HSE06-D3(BJ)//r²SCAN+rVV10 predicts that the reaction BuSH → SBu* + H* (by S-H scission, opening one of the surface's Si-O bonds; BuSH = butanethiol) on alpha-cristobalite SiO₂(101) with 4.9 surface NH₂ sites/nm² (1.63 nm² cell) (remark: r2SCAN+rVV10 missed its lab check on barriers; the slab has a lower form; the surface is metastable, as it has a lower form) has a ΔE‡ (from the adsorbed state) of 1.91 eV and a ΔE‡ relative to the separated reactants of 1.19 eV.
r2SCAN gives a Ga atom (bonded to 4 O; 3.70 Å from the defect) at an O vacancy holding one H (charge -1; as H on metal; the missing O was bonded to 2 In and 1 Zn; nearest metals Zn at 1.7 Å, In at 1.7 Å, In at 2.3 Å, Zn at 3.2 Å and In at 3.3 Å) in amorphous InGaZnO4 of low density (5.53 g/cm³) (remark: not checked against measurements; a learned potential made the glass; metals trap two of the electrons, and in HSE06 such forms are almost never as stable as charge +1; without the cell's charged background, about 0.2 eV higher per unit of positive charge; with the core hole its sign may differ) an initial-state Ga 1s core-level shift (CLS) from the mean Ga binding energy in the defect-free film of 0.33 eV and an initial-state chemical shift of the Ga 1s XPS binding energy from the same atom's defect-free value of -0.18 eV.
r2SCAN predicts that an O atom (bonded to 3 In; 4.00 Å from the defect) at an O vacancy (charge 0; the missing O was bonded to 2 In and 1 Ga; nearest metals Ga at 1.8 Å, In at 2.1 Å, In at 2.6 Å, In at 3.1 Å and In at 3.2 Å) in non-crystalline In–Ga–Zn oxide with [In]:[Ga]:[Zn] = 10:1:1 (remark: not checked against measurements; a learned potential made the glass; it may ionize in a larger cell; with the core hole its sign may differ) has an initial-state O 1s core-level shift (CLS) from the mean O binding energy in the defect-free film of -0.27 eV and an initial-state chemical shift of the O 1s XPS binding energy from the same atom's defect-free value of 0.13 eV.
RPBE//rev-vdW-DF2 gives CF3C(O)O adsorbed on Rh(211) (remark: the same calculation in rev-vdW-DF2 missed its lab check) a formation energy w.r.t. H₂O(g) + CH₄(g) + HF(g) + H₂(g) of 4.59 eV.
HSE06 on r²SCAN geometries predicts that an O atom (bonded to 2 Ga and 1 Zn; 3.42 Å from the defect) at an O vacancy (charge 0; the missing O was bonded to 3 Ga; nearest metals Ga at 1.6 Å, Ga at 1.7 Å, Ga at 2.4 Å, Ga at 2.8 Å and Ga at 3.2 Å) in amorphous In-Ga-Zn oxide (In:Ga:Zn = 1:4:1) (remark: such values missed their lab check; a learned potential made the glass) has a NQCC C_Q for ¹⁷O of 5.29 MHz.
ωB97M-V//ωB97X-D3(BJ) gives the gas-phase dissociation SnMe2(NH2)⁺ → SnMe(NH2) + CH3⁺ (remark: not checked against measurements) a ΔE_diss(0 K) of 4.79 eV.
r²SCAN+rVV10 predicts that a shorted capacitor of wurtzite Ga0.67Sc0.33N (0001) between Mo-ended MoN(0001) electrodes (8 cation planes thick, ordered alloy with zigzag chains of the rarer cation, NiAs-type MoN strained to fit the film, single domain) (remark: not checked against measurements; an interface reacted) has an electric field across the film thickness (negative when opposing the polarisation) of 0.2 MV/cm.
r²SCAN ΔSCF on r²SCAN+rVV10 geometries gives an O atom (bonded to C, and to Cu of the surface) of intact adsorbed acetone on clean (111) surface of copper (coverage 1.14 per nm²) (remark: not checked against measurements) a core-level O 1s binding-energy shift (relative to O bonded to C in gaseous acetone, after adding the adsorbate-free surface's work function) of -1.07 eV, an initial-state part of the O 1s shift (relative to O bonded to C in gaseous acetone, after adding the adsorbate-free surface's work function) of 2.35 eV and a final-state (screening) part of the O 1s shift (relative to O bonded to C in gaseous acetone, after adding the adsorbate-free surface's work function) of -3.42 eV.
transition-state theory on HSE06-D3(BJ)//r²SCAN+rVV10 predicts that the reaction Si2H6(g) + H* → SiH3* + SiH4(g) (exchange with a surface group; the molecule's Si atom gives one of its own H atoms to the leaving group, and takes the surface's) at a surface Ge atom next to Si on H-covered Si(001)-2×1 (2.36 nm² cell) (remark: not checked against measurements; a higher saddle may lie on the way) has a log10 k (s⁻¹) for barrier crossing from the adsorbed state, 800 °C of 4.2 and a log10 k (s⁻¹) for barrier crossing from the adsorbed state, 1000 °C of 5.6.
transition-state theory on ωB97M-V//PBE0-D3(BJ) predicts that the gas-phase reaction SiH3Me + HF → SiH3F + CH4 (remark: not checked against measurements; the barrier from the reactants' complex may be much higher) has a log10 of the pseudo-first-order rate constant in s⁻¹ at 100 Pa of co-reactant and 200 °C of -13.1, a log10 of the pseudo-first-order rate constant in s⁻¹ at 100 Pa of co-reactant and 300 °C of -10.3 and a log10 of the pseudo-first-order rate constant in s⁻¹ at 100 Pa of co-reactant and 400 °C of -8.3.
ωB97X-D3(BJ) gives gaseous Mo(CO)3(PH3)⁺ (doublet, cation of: tricarbonyl(phosphine)molybdenum) a Hirshfeld charge of the molybdenum atom of 0.54 e, a lowest sum of C and O Hirshfeld charges within one carbonyl ligand of 0.01 e, a highest Hirshfeld charge on any carbonyl ligand of 0.10 e, a phosphine ligand charge (Hirshfeld) of 0.35 e, a spin population (Hirshfeld) of the molybdenum atom of 0.75 and a Hirshfeld spin population per carbonyl ligand (minimum value) of 0.06.
r2SCAN predicts that an O atom (bonded to 3 In at 2.07 to 2.20 Å) in amorphous In-Ga-Zn oxide (In:Ga:Zn = 2:1:1) (defect-free, quenched sample 5) (remark: such values missed their lab check; a learned potential made the glass) has a NQCC C_Q for ¹⁷O of 4.13 MHz and a η (EFG) of 0.25.
r²SCAN+rVV10 predicts that cation-substituted wurtzite AlN with 25 Mg and 25 Hf atoms per 100 cation sites and all dopants in every other cation layer perpendicular to the c axis (stress-free, Al24Mg12Hf12N48 cell) has a (Z*_11 + Z*_22)/2 of N, mean, with axis 3 along c of -2.68 e and a mean Z*_zz of N (z ∥ c) of -2.85 e.
ωB97M(2)//PBE0-D3(BJ) gives the gas-phase reaction Ir(allyl)(CO)2 + NH3 → Ir(NH2)(CO)2 + propene (remark: not checked against measurements; the saddle lies below the separated products; the barrier from the reactants' complex may be much higher) a single-step enthalpy barrier at 298 K from separated reactants of 65.2 kJ mol⁻¹.
PBE0-D3(BJ)/SMD//B3LYP-D4 predicts that the SiON wet-etch step in which HF₂⁻ cleaves the Si-N bond of the model cluster Si(OSiH₃)(NH₂)₂-NHSiH₃ in water (3 further explicit waters, etchant at 1 mol/L, associative path) (remark: this method missed its lab check) has a ΔG of the reactant complex vs. separated reactants (25 °C) of 23.6 kJ mol⁻¹, a Gibbs free energy of the first transition state (Si-F bond formation) relative to the separated reactants at 25 °C of 43.4 kJ mol⁻¹, a G(first intermediate, adduct) − G(separated reactants) at 25 °C of -27.7 kJ mol⁻¹, a free energy of intermediate 2 (an adduct) with respect to the isolated reactants at 25 °C of 50.3 kJ mol⁻¹, a Gibbs free energy change for forming the third intermediate (adduct) from the isolated reactants at 25 °C of 13.8 kJ mol⁻¹ and a ΔG‡ of TS4 (Si–N bond scission) measured from the separated reactants at 25 °C of 35.2 kJ mol⁻¹.
RPBE//rev-vdW-DF2 predicts that Pd₂N [Pnnm] (remark: not checked against measurements; counts from a falsely ferromagnetic state of an element; has imaginary modes) has an enthalpy of formation at 298 K from solid Pd and N₂ gas at 1 bar (harmonic approximation) of 0.727 eV per atom.